## orthorhombic ScTiAu2 (space group No. 25), (1,1) superlattice
r2SCAN results
remark: doubtful
shear modulus (VRH average): 33.15 GPa
E_Hill: 90.91 GPa
highest phonon frequency at q = 0 for the cell used in the calculation: 215.0 1/cm
νH: 0.371
longitudinal wave speed cL in a polycrystal: 3.824 km/s
polycrystalline transverse sound velocity: 1.730 km/s

## Cr2Ir2CoNi (space group Pm), 1 + 1 superlattice
MACE-MPA-0 (machine-learned potential) results
shear modulus (VRH average): 125.5 GPa
E_Hill: 321.7 GPa
highest phonon frequency at q = 0 for the cell used in the calculation: 218.2 1/cm
νH: 0.281
longitudinal wave speed cL in a polycrystal: 5.477 km/s
polycrystalline transverse sound velocity: 3.021 km/s

## NbMnNi2 (space group I4/mmm)
PET-OMat-S (machine-learned potential) results
shear modulus (VRH average): 70.84 GPa
E_Hill: 178.3 GPa
single-crystal elastic constant C11: 151.4 GPa
single-crystal elastic constant C12: 79.18 GPa
single-crystal elastic constant C13: 119.0 GPa
single-crystal elastic constant C33: 241.5 GPa

## monoclinic HfZrN (space group No. 10)
SevenNet-l3i5 (machine-learned potential) results
shear modulus (VRH average): 60.25 GPa
E_Hill: 163.1 GPa
νH: 0.354
longitudinal wave speed cL in a polycrystal: 5.192 km/s
polycrystalline transverse sound velocity: 2.470 km/s
ΘD (elastic): 328.9 K

## orthorhombic TiTaCo (space group No. 69)
MACE-MPA-0 (machine-learned potential) results
shear modulus (VRH average): 47.55 GPa
E_Hill: 130.4 GPa
highest phonon frequency at q = 0 for the cell used in the calculation: 212.9 1/cm
νH: 0.371
longitudinal wave speed cL in a polycrystal: 4.708 km/s
polycrystalline transverse sound velocity: 2.129 km/s

## Fe2Pt3Ni (space group P4/mmm)
PET-OMat-S (machine-learned potential) results
shear modulus (VRH average): 84.38 GPa
E_Hill: 217.5 GPa
single-crystal elastic constant C11: 314.0 GPa
single-crystal elastic constant C12: 55.58 GPa
single-crystal elastic constant C13: 136.5 GPa
single-crystal elastic constant C33: 262.6 GPa

## cubic PtIn2 (space group No. 225)
SevenNet-l3i5 (machine-learned potential) results
shear modulus (VRH average): 18.19 GPa
E_Hill: 51.13 GPa
single-crystal elastic constant C11: 115.2 GPa
single-crystal elastic constant C12: 77.67 GPa
single-crystal elastic constant C44: 17.81 GPa
νH: 0.406

## YScN2 (space group P4/mmm), 1 + 1 superlattice
PBEsol results
shear modulus (VRH average): 140.8 GPa
E_Hill: 337.5 GPa
νH: 0.198
longitudinal wave speed cL in a polycrystal: 8.456 km/s
polycrystalline transverse sound velocity: 5.189 km/s
ΘD (elastic): 728.0 K

## orthorhombic VAu2 (space group No. 71)
SevenNet-l3i5 (machine-learned potential) results
remark: doubtful: it relaxed to a cell whose proportions differ from the given one's by over 8%
shear modulus (VRH average): 26.25 GPa
E_Hill: 74.17 GPa
highest phonon frequency at q = 0 for the cell used in the calculation: 179.4 1/cm
νH: 0.413

## trigonal AlAg (space group No. 164), (4,4) superlattice
EAM (force field) results
shear modulus (VRH average): 26.26 GPa
E_Hill: 71.97 GPa
νH: 0.370
longitudinal wave speed cL in a polycrystal: 4.405 km/s
polycrystalline transverse sound velocity: 2.000 km/s
ΘD (elastic): 260.8 K

## orthorhombic Nb2V2PdIn (space group No. 65), (1,1) superlattice
PET-OMAD-S (machine-learned potential) results
shear modulus (VRH average): 43.57 GPa
E_Hill: 119.7 GPa
highest phonon frequency at q = 0 for the cell used in the calculation: 227.7 1/cm
νH: 0.374
longitudinal wave speed cL in a polycrystal: 4.949 km/s
polycrystalline transverse sound velocity: 2.223 km/s

## TiNbAl2 (space group P4/mmm), 3 + 3 superlattice
r2SCAN results
remark: doubtful
shear modulus (VRH average): 78.70 GPa
E_Hill: 198.4 GPa
νH: 0.261
longitudinal wave speed cL in a polycrystal: 7.016 km/s
polycrystalline transverse sound velocity: 3.993 km/s
ΘD (elastic): 520.3 K

## tetragonal NbFe2Pt (space group No. 123)
PET-OMat-S (machine-learned potential) results
shear modulus (VRH average): 75.78 GPa
E_Hill: 181.1 GPa
single-crystal elastic constant C11: 173.9 GPa
single-crystal elastic constant C12: 107.1 GPa
single-crystal elastic constant C13: 58.09 GPa
single-crystal elastic constant C33: 126.7 GPa

## orthorhombic Ta3FeNi (space group No. 65), (1,1) superlattice
EAM (force field) results
shear modulus (VRH average): 33.52 GPa
E_Hill: 92.99 GPa
νH: 0.387
longitudinal wave speed cL in a polycrystal: 3.537 km/s
polycrystalline transverse sound velocity: 1.518 km/s
ΘD (elastic): 207.1 K

## orthorhombic Rh2Cu3Ni3 (space group No. 59), (2,2) superlattice
PET-OMat-S (machine-learned potential) results
shear modulus (VRH average): 67.49 GPa
E_Hill: 180.0 GPa
νH: 0.333
longitudinal wave speed cL in a polycrystal: 5.249 km/s
polycrystalline transverse sound velocity: 2.624 km/s
ΘD (elastic): 381.5 K

## tetragonal Ti4NiPt (space group No. 129), (2,2) superlattice
PET-OMat-S (machine-learned potential) results
shear modulus (VRH average): 53.81 GPa
E_Hill: 143.6 GPa
νH: 0.334
longitudinal wave speed cL in a polycrystal: 5.190 km/s
polycrystalline transverse sound velocity: 2.592 km/s
ΘD (elastic): 348.1 K

## Ti2AlInN (space group P2/m), 1 + 1 superlattice
PET-OMat-S (machine-learned potential) results
shear modulus (VRH average): 46.07 GPa
E_Hill: 120.3 GPa
νH: 0.306
longitudinal wave speed cL in a polycrystal: 5.547 km/s
polycrystalline transverse sound velocity: 2.933 km/s
ΘD (elastic): 390.7 K

## antifluorite Mg2C
r2SCAN results
shear modulus (VRH average): 88.39 GPa
E_Hill: 204.1 GPa
single-crystal elastic constant C11: 299.8 GPa
single-crystal elastic constant C12: -2.28 GPa
single-crystal elastic constant C44: 60.80 GPa
νH: 0.154

## MgAgAs-type YbPdSb
r2SCAN results
shear modulus (VRH average): 35.16 GPa
single-crystal elastic constant C11: 131.3 GPa
single-crystal elastic constant C12: 58.41 GPa
νH: 0.314
longitudinal wave speed cL in a polycrystal: 3.717 km/s

## Ti2Pt2CuPdAu2 (space group P-4m2), 1 + 1 superlattice
SevenNet-l3i5 (machine-learned potential) results
shear modulus (VRH average): 41.04 GPa
E_Hill: 114.2 GPa
νH: 0.392
longitudinal wave speed cL in a polycrystal: 4.070 km/s
polycrystalline transverse sound velocity: 1.717 km/s
ΘD (elastic): 231.1 K

## tetragonal Hf3Zr3Ru4Ir2 (space group No. 123), (1,1) superlattice
SevenNet-0 (machine-learned potential) results
shear modulus (VRH average): 19.46 GPa
E_Hill: 56.48 GPa
single-crystal elastic constant C11: 230.2 GPa
single-crystal elastic constant C12: 160.6 GPa
single-crystal elastic constant C13: 187.0 GPa
single-crystal elastic constant C33: 200.5 GPa

## trigonal LuScCu2Si2 (space group No. 164), (1,1) superlattice
SevenNet-0 (machine-learned potential) results
shear modulus (VRH average): 35.05 GPa
E_Hill: 93.36 GPa
highest phonon frequency at q = 0 for the cell used in the calculation: 295.8 1/cm
νH: 0.332
longitudinal wave speed cL in a polycrystal: 4.561 km/s
polycrystalline transverse sound velocity: 2.288 km/s

## orthorhombic Sr2CdSi (space group No. 38)
PET-OMAD-S (machine-learned potential) results
shear modulus (VRH average): 19.51 GPa
E_Hill: 48.71 GPa
highest phonon frequency at q = 0 for the cell used in the calculation: 231.3 1/cm
νH: 0.248
longitudinal wave speed cL in a polycrystal: 3.679 km/s
polycrystalline transverse sound velocity: 2.129 km/s

## orthorhombic Zr2InAl (space group No. 65)
MACE-MPA-0 (machine-learned potential) results
shear modulus (VRH average): 49.12 GPa
E_Hill: 126.4 GPa
νH: 0.286
longitudinal wave speed cL in a polycrystal: 5.033 km/s
polycrystalline transverse sound velocity: 2.754 km/s
ΘD (elastic): 332.5 K